At the DFT (LDA) level, SrPd3Ga in P4/nmm (remark: doubtful: it includes the strain energy of another functional's geometry) shows an enthalpy of formation of -0.58 eV/atom. At the DFT (LDA) level, Pb<sub>4</sub>MgS<sub>4</sub>Se in Imm2, no. 44 shows a theoretical direct band gap of 0.624 eV. According to DFT-HSE06, Zr<sub>2</sub>HfAl<sub>4</sub>C<sub>6</sub> in R-3m, no. 166 (remark: doubtful) has a DOS near E<sub>F</sub> (about ±0.4 eV) of 0.097 states/eV per atom. At the DFT-PBEsol level, the point defect Ru<sub>Al</sub> in AlN in F-43m, no. 216 (Ru doping level: 12.5%) shows a lattice parameter a of 4.417 Å, an average distance from the dopant site to its 4 nearest neighbors of 2.000 Å and a change in cell volume per atom of 2.715 %.